Calculated properties

When HfTi2Zn in P4/mmm, no. 123 is calculated with r2SCAN (remark: doubtful), the avg. Fermi velocity v_F is 2.098 10⁵ m/s.

When LuAlSn in P-6m2, no. 187 is calculated with r2SCAN (remark: doubtful), the avg. Fermi velocity v_F is 6.510 10⁵ m/s.

When Ir3In in Pm-3m is calculated with optB86b-vdW (remark: doubtful), the avg. Fermi velocity v_F is 3.162 10⁵ m/s.

When L12-ordered CrPt3 ((001) biaxial strain, ε_∥ = +1.5%, ε_⊥ = 0) is calculated with PBEsol (remark: doubtful), the avg. Fermi velocity v_F is 2.867 10⁵ m/s.

When Pt2AgZn in P4/mmm, no. 123 (under 6 GPa pressure) is calculated with r²SCAN+rVV10 (remark: doubtful), the avg. Fermi velocity v_F is 10.24 10⁵ m/s.

When LaCu in P6_3/mmc, no. 194 (at the lattice parameters of LaIr) is calculated with rSCAN (remark: doubtful), the avg. Fermi velocity v_F is 2.714 10⁵ m/s.

We ran AM05 on IrNi3 in Pm-3m, no. 221 (remark: doubtful) and found that its avg. Fermi velocity v_F is 2.407 10⁵ m/s.

We ran PBEsol on TaHfMoRh in P4mm, no. 99 (remark: doubtful) and found that its avg. Fermi velocity v_F is 3.255 10⁵ m/s.

We ran r2SCAN on La2InGe in P4/mmm, no. 123 (remark: doubtful) and found that its avg. Fermi velocity v_F is 3.790 10⁵ m/s.

We ran OFR2 on Sr2Sc in I4/mmm, no. 139 and found that its avg. Fermi velocity v_F is 1.371 10⁵ m/s.

We ran OFR2 on Ti3Pd in I4/mmm, no. 139 and found that its avg. Fermi velocity v_F is 1.901 10⁵ m/s.

When PdAg in Pm-3m is calculated with OFR2, the avg. Fermi velocity v_F is 4.077 10⁵ m/s.

When ZnNbPt2 in P4/mmm, no. 123 (at the lattice parameters of MgNbPt2) is calculated with LAK (remark: doubtful), the avg. Fermi velocity v_F is 5.803 10⁵ m/s.

We ran LAK on L12 Pt3Ag (-1.6% uniaxial deformation along [001]) and found that its avg. Fermi velocity v_F is 4.082 10⁵ m/s, its energy relative to the unstrained structure is 0.921 meV/atom and its σ (uniaxial, tension positive) is -1.200 GPa.

When Lu2PtPd in Fm-3m is calculated with OFR2 (remark: doubtful), the avg. Fermi velocity v_F is 7.508 10⁵ m/s.

When CoSe in P63/mmc is calculated with r2SCAN (remark: doubtful), the avg. Fermi velocity v_F is 3.303 10⁵ m/s.